First-principles data

Task: estimate the r2SCAN meta-GGA result for cerium tritelluride (Cmcm, No. 63).
Answer: cohesive energy E_coh 3.87 eV atom⁻¹

Task: estimate the r2SCAN meta-GGA result for Th3P4-type hafnium(IV) nitride.
Answer: cohesive energy E_coh 7.25 eV atom⁻¹

Task: estimate the r2SCAN meta-GGA result for Fe2BP3O12 (P63/m).
Answer: cohesive energy E_coh 5.55 eV atom⁻¹

Q: What does r2SCAN meta-GGA give for orthorhombic lithium thiogallate?
A: The cohesive energy E_coh is 3.77 eV atom⁻¹.